First-principles data

PBE predicts that Sc2HfO5 in Cmcm has an enthalpy of formation of -3.5 eV per atom.